Computed values

Calculations on monoclinic RuAg₂CuO₄ (space group P2/m) with HSE06 (remark: doubtful) yield a net moment of 0.12 μB per atom.
Calculations on tetragonal WIr₂Co (space group I4/mmm) with WC yield a net moment of 0.35 μB per atom.
Calculations on tetragonal NdScAs (space group I4/mmm) with r²SCAN+SOC yield a net moment of 1.64 μB per atom.
Calculations on monoclinic MnI₂ (space group C2/m) with r²SCAN+D3(BJ) yield a net moment of 0.00 μB per atom.
Calculations on FeRh4ZnSn2 (space group P4/mmm) with rVV10 (remark: not the ground state) yield a net moment of 0.49 μB per atom.
With PBEsol, we obtain for VO₂(R) (uniaxial strain ε = +1.2% along [110]) a net moment of 0.33 μB per atom.
With PBEsol, we obtain for cubic Mn₃Si (space group Fm3̄m) (+1% equibiaxial strain in (001)) (remark: doubtful) a net moment of 0.27 μB per atom.
With DD-r²SCANH, we obtain for cubic Rb₂MnCl₆ (space group Fm3̄m) (up-up-down-down magnetic structure) a net moment of 0.00 μB per atom.
With HSEsol, we obtain for orthorhombic Co₂Pd₂Cu₃ (space group Imm2) (uniaxial strain ε = +1% along [100]) a net moment of 0.71 μB per atom.
With PBEsol, we obtain for Sr2RuPbO6 (space group P4/mmm) a net moment of 0.24 μB per atom.
Calculations on Fe3Co4Sn (space group P4/mmm) with LDA (VWN) yield a net moment of 1.74 μB per atom.
Calculations on TlRuCrO6 (space group P-31m) with r2SCAN yield a net moment of 0.50 μB per atom.
Calculations on HfMn3Ga8 (space group P3m1) (at 1.5 GPa) with BLYP yield a net moment of 0.84 μB per atom.
With v2-sregTM, we obtain for tetragonal FeCo₅Au₂N₂ (space group I4/mmm) a net moment of 1.00 μB per atom.
Calculations on UNi4In (space group F-43m) (+1.5% uniaxial strain along [110]) with LDA yield a net moment of 0.00 μB per atom.
With optB86b-vdW, we obtain for tetragonal NpGa₃ (space group P4/mmm) (uniaxially strained by +2.25% along [110], zero transverse strain) (remark: not the ground state) a net moment of 0.00 μB per atom.
With LDA (VWN), we obtain for cubic Ti₃Si (space group Fm3̄m) (remark: doubtful: the smearing may have much effect on the result) a net moment of 0.08 μB per atom.
With PBEsol, we obtain for rhombohedral TiPt₂Al₄ (space group R3̄m) (under biaxial strain of +1.5% in the (112̄0) plane, other dimensions fixed) a net moment of 0.10 μB per atom.
Calculations on VPtAl (space group P63/mmc) (spins ferromagnetic) with LDA (remark: doubtful) yield a net moment of 0.00 μB per atom.
With PBEsol+SOC, we obtain for trigonal Nb₃Cr₃C₂N₄ (space group P3m1) a net moment of 0.51 μB per atom.
With PBEsol, we obtain for tetragonal PtCo₈ (space group I4/mmm) a net moment of 1.50 μB per atom.
Calculations on monoclinic Li₂NiBr₅ (space group Cm) with HSE12 yield a net moment of 0.00 μB per atom.
With PBEsol+SOC, we obtain for Ti2Fe2In (space group P4/mbm) a net moment of 0.53 μB per atom.
Calculations on rhombohedral Eu₃SnZnTe₅ (space group R3m) (under 1 GPa pressure) with HSE06 yield a net moment of 2.10 μB per atom.